[PBEsol] cubic zincblende Al₀.₇₅Sc₀.₂₅N having O on 6.25% of its anion sites and compensating vacancies on 2.08% of its cation sites, zero stress, one Al₃₅Sc₁₂N₄₅O₃ special quasirandom structure (SQS) (remark: the same calculation in HSE06 missed its lab check): calculated electronic band gap (counting any defect levels) = 2.01 eV
[HSE06 on r2SCAN+rVV10 geometries] cerium-doped Hf₀.₅Zr₀.₅O₂ in the polar Pca2_1 phase, Ce on 6.25% of cation sites, (111) film, +2% biaxial strain, one Hf₁₅Zr₁₅Ce₂O₆₄ SQS, lowest-barrier unconstrained switching path found, 32 f.u. (remark: the saddle is unconfirmed): calculated electronic band gap (at the transition state) = 3.97 eV
[HSE06 on r2SCAN+rVV10 geometries] 180° DW on (11-20) in wurtzite-type CuBr, armchair inversion domain boundary, -3% biaxial strain perpendicular to the c axis (remark: not checked against measurements; small changes of the gap are unreliable): calculated electronic band gap (of a single domain, on the supercell's k-mesh) = 2.21 eV, calculated electronic band gap (with the walls, on the supercell's k-mesh) = 2.20 eV, ΔEv (relative to single domain) = -0.05 eV, conduction band edge relative to a single domain's = -0.06 eV
[HSE06 on r2SCAN+rVV10 geometries] monoclinic P21/c Hf₀.₅Zr₀.₅O₂ doped with 9.38% Ce on the cation sites, zero stress, one Zr₁₅Hf₁₄Ce₃O₆₄ special quasirandom structure (SQS) (remark: not checked against measurements): calculated electronic band gap (counting any defect levels) = 4.06 eV
[HSE06 on r2SCAN+rVV10 geometries] monoclinic (P21/c) Hf0.5Zr0.5O2 with Ce on 12.5% of the cation sites, clamped to the polar phase's (001) plane at -2% biaxial strain, in its own lowest orientation, one quasi-random Hf14Zr14Ce4O64 cell (remark: not checked against measurements; the monoclinic phase is strongly distorted): calculated electronic band gap (counting any defect levels) = 4.17 eV
[r2SCAN+rVV10] Mg,O-codoped wurtzite GaN with 8.33% of the cation sites occupied by Mg and 8.33% of the anion sites by O, zero stress, one Ga₄₄Mg₄N₄₄O₄ special quasirandom structure (SQS) (remark: the same calculation in HSE06 missed its lab check): calculated electronic band gap (counting any defect levels) = 2.30 eV
[r2SCAN+rVV10] polar orthorhombic (Pca21) Hf₀.₇₅Zr₀.₂₅O₂ with Ga on 6.25% of the cation sites and compensating vacancies on 1.56% of the O sites, zero stress, one Hf₂₃Zr₇Ga₂O₆₃ special quasirandom structure (SQS) (remark: not checked against measurements): calculated electronic band gap (counting any defect levels) = 4.07 eV
[HSE06 on r2SCAN+rVV10 geometries] h-BN-like AlN with 41.7% Gd substitution on the cation sublattice, layers constrained to be planar, zero stress, one Al₂₈Gd₂₀N₄₈ special quasirandom structure (SQS) (remark: this method missed its lab check; 4f levels left out): calculated electronic band gap (counting any defect levels) = 2.03 eV
[HSE06 on r2SCAN+rVV10 geometries] tetragonal (P42/nmc) ZrO₂ doped with 6.25 at.% Si (cation basis), on a (001) polar-phase template at +1% epitaxial strain, in its own energetically favored orientation, one Zr₃₀Si₂O₆₄ quasirandom configuration (remark: not checked against measurements; the tetragonal cell is distorted, and is tetragonal only on average): calculated electronic band gap (counting any defect levels) = 5.73 eV
[LDA] polar orthorhombic (Pca21) Hf₀.₅Zr₀.₅O₂ with Be on 3.12% of the cation sites and compensating vacancies on 1.56% of the O sites, (111) growth plane, +2% biaxial strain, disorder represented by a single quasi-random Zr₁₆Hf₁₅BeO₆₃ supercell (remark: not checked against measurements): calculated electronic band gap (counting any defect levels) = 3.83 eV
[r2SCAN+rVV10] tetragonal (P42/nmc) ZrO2 with La on 12.5% of the cation sites and compensating vacancies on 3.12% of the O sites, clamped to the polar phase's (111) plane at +2% biaxial strain, in its own lowest orientation, one quasi-random Zr28La4O62 cell (remark: not checked against measurements; the tetragonal cell is distorted, and is tetragonal only on average): calculated electronic band gap (counting any defect levels) = 4.35 eV
[HSE06 on r2SCAN+rVV10 geometries] polar orthorhombic (Pca21) Hf0.5Zr0.5O2 with Ga on 6.25% of the cation sites and compensating vacancies on 1.56% of the O sites, (111) film at +1% biaxial strain, one quasi-random Hf15Zr15Ga2O63 cell, uniform polarization reversal with oxygen crossing the cation planes, through Pbcm: calculated electronic band gap (at the transition state) = 4.91 eV
[LDA] P21/c monoclinic HfO₂ with 6.25% Gd and 6.25% Sc cation-site substitution and 3.12% compensating O-site vacancies, zero stress, one Hf₂₈Gd₂Sc₂O₆₂ special quasirandom structure (SQS) (remark: not checked against measurements; 4f levels left out): calculated electronic band gap (counting any defect levels) = 3.80 eV
[HSE06 on r2SCAN+rVV10 geometries] cerium-doped ZrO₂ in the polar Pca2_1 phase, Ce on 6.25% of cation sites, (111) film, -1% biaxial strain, Zr₃₀Ce₂O₆₄ SQS cell, homogeneous polarization switching with polar and spacer layers interchanged: calculated electronic band gap (at the transition state) = 4.16 eV
[r2SCAN+rVV10] 180° domain wall on the (100) plane of Pca2_1 Hf₀.₅Zr₀.₅O₂, with the tetragonal pattern reversed and the polar layers in register, cations ordered in planes that alternate along c (remark: not checked against measurements): calculated electronic band gap (of a single domain, on the supercell's k-mesh) = 4.51 eV, calculated electronic band gap (with the walls, on the supercell's k-mesh) = 4.34 eV, ΔEv (relative to single domain) = 0.17 eV, conduction band edge relative to a single domain's = 0.01 eV
[HSE06 on r2SCAN+rVV10 geometries] monoclinic (P21/c) HfO2 with Mn on 9.38% of the cation sites and compensating vacancies on 4.69% of the O sites, stress-free, one quasi-random Hf29Mn3O61 cell (remark: not checked against measurements): calculated electronic band gap (counting any defect levels) = 3.30 eV
[HSE06] Si,C-codoped wurtzite Al₀.₇₅Sc₀.₂₅N with 4.17% of the cation sites occupied by Si and 4.17% of the anion sites by C, zero stress, one Al₃₄Sc₁₂Si₂C₂N₄₆ special quasirandom structure (SQS) (remark: this method missed its lab check): calculated electronic band gap (counting any defect levels) = 4.17 eV
[DD-PBE0 on r2SCAN+rVV10 geometries] Ruddlesden-Popper form of Sr₂HfO₄, Pbca phase, (001) film at a biaxial misfit strain of -2% (remark: not checked against measurements): calculated electronic band gap = 6.44 eV
[HSE06 on r2SCAN+rVV10 geometries] polar orthorhombic (Pca21) ZrO₂ with Ca on 6.25% of the cation sites and compensating vacancies on 3.12% of the O sites, no applied stress, Zr₃₀Ca₂O₆₂ quasirandom supercell (one configuration), homogeneous reversal via polar-spacer layer interchange (remark: the polar phase is strongly distorted; includes an atom's hop to another site): calculated electronic band gap (at the transition state) = 5.17 eV
[r2SCAN+rVV10] B1-phase Al₀.₇₅Sc₀.₂₅N with Gd occupying 4.17% of cation sites, zero stress, one Al₃₄Sc₁₂Gd₂N₄₈ special quasirandom structure (SQS) (remark: the same calculation in HSE06 missed its lab check; 4f levels left out): calculated electronic band gap (counting any defect levels) = 1.64 eV
[HSE06 on r2SCAN+rVV10 geometries] antipolar orthorhombic (Pbca) ZrO₂ where La occupies 6.25% of the cation sites and the O sublattice has 1.56% compensating and 1.56% uncompensated vacancies, zero stress, one Zr₃₀La₂O₆₂ special quasirandom structure (SQS) (remark: not checked against measurements): calculated electronic band gap (counting any defect levels) = 1.08 eV
[HSE06 on r2SCAN+rVV10 geometries] wurtzite-structure GaN with 16.7% of its cation sites occupied by B, biaxially strained (-1%) (0001) film, single Ga₄₀B₈N₄₈ SQS, coherent polarization reversal through the layered hexagonal phase: calculated electronic band gap (at the transition state) = 3.37 eV
[LDA] Zn,O-codoped wurtzite Al₀.₇₅Sc₀.₂₅N with 2.08% of the cation sites occupied by Zn and 2.08% of the anion sites by O, zero stress, one Al₃₅Sc₁₂ZnN₄₇O special quasirandom structure (SQS) (remark: the same calculation in HSE06 missed its lab check): calculated electronic band gap (counting any defect levels) = 3.26 eV
[PBEsol] samarium-doped HfO₂, antipolar orthorhombic phase (Pbca), 12.5% of cation sites doped, 3.12% of oxygen sites vacant as compensation, zero stress, one Hf₂₈Sm₄O₆₂ special quasirandom structure (SQS) (remark: not checked against measurements; 4f levels left out): calculated electronic band gap (counting any defect levels) = 4.01 eV
[HSE06 on r2SCAN+rVV10 geometries] polar orthorhombic (Pca21) HfO₂ with Al on 12.5% of the cation sites and F on 6.25% of the anion sites, zero stress, one Hf₂₈Al₄O₆₀F₄ special quasirandom structure (SQS) (remark: not checked against measurements; a more distorted form of the stress-free polar phase is lower): calculated electronic band gap (counting any defect levels) = 6.12 eV
[r2SCAN] 2D NbOI₂ (monolayer, NbOI₂ prototype), at +2% strain along the metal-oxygen chain axis with the other axis held, relaxed from a polar start (remark: not checked against measurements): calculated electronic band gap = 1.32 eV
[HSE06 on r2SCAN+rVV10 geometries] Hf₀.₅Zr₀.₅O₂ in the tetragonal P42/nmc structure with Y replacing 6.25% of the cations, charge-balanced by vacancies on 1.56% of the O sites, on a (001) polar-phase template at +3% epitaxial strain, in its own energetically favored orientation, one Hf₁₅Zr₁₅Y₂O₆₃ quasirandom configuration (remark: not checked against measurements; the tetragonal cell is distorted, and is tetragonal only on average): calculated electronic band gap (counting any defect levels) = 5.81 eV
[HSE06 on r2SCAN+rVV10 geometries] polar orthorhombic (Pca21) ZrO₂ with Sb on 12.5% of the cation sites and compensating vacancies on 3.12% of the O sites, no applied stress, Zr₂₈Sb₄O₆₂ quasirandom supercell (one configuration), homogeneous reversal via polar-spacer layer interchange: calculated electronic band gap (at the transition state) = 3.20 eV
[PBEsol] polar orthorhombic (Pca21) Hf0.5Zr0.5O2 with Mg on 3.12% of the cation sites and compensating vacancies on 1.56% of the O sites, clamped to the polar phase's (111) plane at -1% biaxial strain, in its own lowest orientation, one quasi-random Zr16Hf15MgO63 cell (remark: not checked against measurements): calculated electronic band gap (counting any defect levels) = 3.69 eV
[LDA] Ce-doped Pbcn HfO₂ (6.25 cat.% Ce), on a (111) polar-phase template at +3% epitaxial strain, in its own energetically favored orientation, one Hf₃₀Ce₂O₆₄ quasirandom configuration (remark: not checked against measurements): calculated electronic band gap (counting any defect levels) = 2.19 eV
[LDA] rutile TiO₂ codoped with 1 In_Ti and 1 F_O per 8 f.u., energetically most favorable arrangement found, stress-free monoclinic cell (Cm) (remark: not checked against measurements): calculated electronic band gap = 2.06 eV
[HSE06 on r2SCAN+rVV10 geometries] Co-doped Pbcn Hf₀.₅Zr₀.₅O₂ (3.12 cat.% Co) with compensating O vacancies on 1.56% of O sites, zero stress, one Zr₁₆Hf₁₅CoO₆₃ special quasirandom structure (SQS) (remark: not checked against measurements): calculated electronic band gap (counting any defect levels) = 3.72 eV